DFT results

Compound	Symmetry	System	Theory	Result
Sc5Co2Au	Fmmm	neutral Co-on-Au antisite, 32-atom cell, from the pure elements	r2SCAN	formation energy E_f 1.88 eV
MgAgLa4HgSn	No. 47	-	HSE06	bulk modulus B0 46 GPa
intermetallic FePt2 (11-20) surface	No. 194	d_slab = 8.6 Å	PBEsol+DMFT	calculated bandgap 0.00 eV
Ag3SiTe4	Pmn21	neutral Te vacancy (site 2 of 3), 32-atom cell, from the pure elements	PET-OMAD-S (machine-learned potential)	formation energy E_f 1.27 eV